First-principles data

rev-vdW-DF2 predicts that SiH3Cl adsorbed on Si-terminated PtSi(011) (axes b < a < c) precovered with 4.4 PF3 per nm² (supercell area of 1.58 nm²) (remark: the layer rearranges into a lower form than its reference; the search may have missed a lower arrangement of the layer) has a longest Si-H bond length in the adsorbate of 1.50 Å and an adsorbate Si–Cl bond length of 2.06 Å.
rev-vdW-DF2 gives SiH4 adsorbate on tetragonal MoSi2(112) (Si termination) precovered with PF3 at 4.0 nm⁻² (supercell area of 1.24 nm²) (remark: the surface itself rearranges; the layer rearranges into a lower form than its reference; an adsorbed state may be short-lived; the layer has a lower arrangement that the search missed; the search may have missed a lower arrangement of the layer) a longest Si-H bond length in the adsorbate of 1.53 Å.